(100)-oriented Li₂Ag₄P₆O₁₈·2H₂O surface in P-1, triclinic, terminated by AgO₂ over H | r2SCAN | calculated gap at face 2.93 eV
(010)-oriented Ba₂ZnSb₂ surface in Ibam, orthorhombic, terminated by Ba over Sb | r²SCAN+rVV10 | calculated gap at face 0.56 eV
Sr2SnVO6 in P21/c, (010) surface, ending in O over O and Sr2SnVO2 | r²SCAN+U | calculated gap at face 0.86 eV
(110)-oriented Ir₃Si₇ surface in Im-3m, cubic, terminated by a half-occupied layer of Si over IrSi | r2SCAN | calculated gap at face 0.00 eV